According to harmonic transition-state theory on r²SCAN+rVV10//rev-vdW-DF2, the dissociation of adsorbed MoO2Cl into adsorbed MoO2 and Cl on Mo(321) (remark: the same calculation in rev-vdW-DF2 missed its lab check on barriers) has a log10 k_fwd (s⁻¹) at 200 °C of 11.4, a log10 k_fwd (s⁻¹) at 300 °C of 11.6, a log10 k_fwd (s⁻¹) at 400 °C of 11.7 and a log10(k_rev/s⁻¹) at 300 °C, per site at unit coverages of 2.5.
According to harmonic transition-state theory on rev-vdW-DF2, the reaction HCOOH* + O* → HCOO* + OH* on Ru(0001) precovered with 11.8 O per nm² (surface cell area 1.02 nm²) (remark: this method missed its lab check on clean surfaces' barriers) has a common logarithm of the rate constant of the forward reaction in s⁻¹ per site, at 200 °C and unit coverages of 6.4, a common logarithm of the rate constant of the forward reaction in s⁻¹ per site, at 300 °C and unit coverages of 7.4, a common logarithm of the rate constant of the forward reaction in s⁻¹ per site, at 400 °C and unit coverages of 8.1 and a log10(k_rev/s⁻¹) at 300 °C, per site at unit coverages of 7.5.
At the harmonic transition-state theory on RPBE//rev-vdW-DF2 level, the reaction SiH2I* → SiH2* + I* on Si-terminated hexagonal MoSi2(10-11) (remark: the surface itself rearranges) shows a log10 k_fwd (s⁻¹) at 200 °C of 11.5, a log10 k_fwd (s⁻¹) at 300 °C of 11.7, a log10 k_fwd (s⁻¹) at 400 °C of 11.8 and a log10(k_rev/s⁻¹) at 300 °C, per site at unit coverages of 7.6.
At the harmonic transition-state theory on rev-vdW-DF2 level, the reaction Rh(CH2CHCHCH2)(Cp)* → Rh(CH2CHCCH2)(Cp)* + H* on Rh(211) (remark: this method missed its lab check on barriers) shows a log10 k_fwd (s⁻¹) at 200 °C of 3.9, a log10 k_fwd (s⁻¹) at 300 °C of 5.4, a log10 k_fwd (s⁻¹) at 400 °C of 6.5, a log10(k_rev/s⁻¹) at 300 °C, per site at unit coverages of -1.9 and a log₁₀ of the surface reaction probability per collision from the gas phase at 300 °C of 0.0.
At the harmonic transition-state theory on rev-vdW-DF2 level, the reaction Al(acac)(CH3)* → Al(CH3)* + acac* on Cu(111) (acac: acetylacetonate) (remark: this method missed its lab check on barriers) shows a log10 k_fwd (s⁻¹) at 200 °C of -7.4, a log10 k_fwd (s⁻¹) at 300 °C of -3.7, a log10 k_fwd (s⁻¹) at 400 °C of -1.2 and a log10(k_rev/s⁻¹) at 300 °C, per site at unit coverages of 12.1.
According to harmonic transition-state theory on rev-vdW-DF2, scission of surface-bound AlH(CH3)Cl into surface-bound AlHCl and CH3 on the Al termination of θ-CuAl2(001) (remark: this method missed its lab check on barriers) has a log10 k_fwd (s⁻¹) at 200 °C of 6.1, a log10 k_fwd (s⁻¹) at 300 °C of 7.2, a log10 k_fwd (s⁻¹) at 400 °C of 7.9, a log10(k_rev/s⁻¹) at 300 °C, per site at unit coverages of 8.9 and a log₁₀ of the surface reaction probability per collision from the gas phase at 300 °C of 0.0.
At the harmonic transition-state theory on optB88-vdW//rev-vdW-DF2 level, the reaction HCl* + O* → OH* + Cl* on Al-terminated Al3Ti(110) (remark: the same calculation in rev-vdW-DF2 missed its lab check on barriers; a lower minimum lies just before the saddle; no saddle was found on the path) shows a common logarithm of the rate constant of the forward reaction in s⁻¹ per site, at 200 °C and unit coverages of 13.0, a common logarithm of the rate constant of the forward reaction in s⁻¹ per site, at 300 °C and unit coverages of 13.1 and a common logarithm of the rate constant of the forward reaction in s⁻¹ per site, at 400 °C and unit coverages of 13.0.
According to harmonic transition-state theory on RPBE//rev-vdW-DF2, the dissociation of adsorbed CH2CCH2 into adsorbed CH2CCH and H on Ir(211) has a log10 k_fwd (s⁻¹) at 200 °C of 4.9, a log10 k_fwd (s⁻¹) at 300 °C of 6.3, a log10 k_fwd (s⁻¹) at 400 °C of 7.3, a log10(k_rev/s⁻¹) at 300 °C, per site at unit coverages of 3.8 and a log₁₀ of the surface reaction probability per collision from the gas phase at 300 °C of 0.0.
According to harmonic transition-state theory on optB88-vdW//rev-vdW-DF2, the elementary step CHC* → C2* + H* on the Si-terminated (210) surface of HfSi (cell with b < c < a) (remark: the same calculation in rev-vdW-DF2 missed its lab check on barriers) has a log10 k_fwd (s⁻¹) at 200 °C of 3.8, a log10 k_fwd (s⁻¹) at 300 °C of 5.5, a log10 k_fwd (s⁻¹) at 400 °C of 6.7 and a log10(k_rev/s⁻¹) at 300 °C, per site at unit coverages of 6.5.
At the harmonic transition-state theory on r²SCAN+rVV10//rev-vdW-DF2 level, the formation of SiCl2* and iPr-amd* from SiCl2N(C(CH3)(NCH(CH3)2))(CH(CH3)2)* on the CoSi2(110) surface terminated by Co and Si atoms (iPr-amd: N,N'-diisopropylacetamidinate) (remark: the same calculation in rev-vdW-DF2 missed its lab check on barriers) shows a log10 k_fwd (s⁻¹) at 200 °C of 7.9, a log10 k_fwd (s⁻¹) at 300 °C of 8.9, a log10 k_fwd (s⁻¹) at 400 °C of 9.6 and a log10(k_rev/s⁻¹) at 300 °C, per site at unit coverages of 4.4.
According to harmonic transition-state theory on RPBE//rev-vdW-DF2, CH3C(ads) → CH3(ads) + C(ads) on Co(0001) has a log10 k_fwd (s⁻¹) at 200 °C of -7.2, a log10 k_fwd (s⁻¹) at 300 °C of -3.7, a log10 k_fwd (s⁻¹) at 400 °C of -1.2 and a log10(k_rev/s⁻¹) at 300 °C, per site at unit coverages of 5.7.
At the harmonic transition-state theory on RPBE//rev-vdW-DF2 level, the reaction TiCp(NH)Cl2* → TiCpNCl2* + H* on N/Ti-terminated TiN(100) shows a log10 k_fwd (s⁻¹) at 200 °C of 2.7, a log10 k_fwd (s⁻¹) at 300 °C of 4.5, a log10 k_fwd (s⁻¹) at 400 °C of 5.7 and a log10(k_rev/s⁻¹) at 300 °C, per site at unit coverages of 7.4.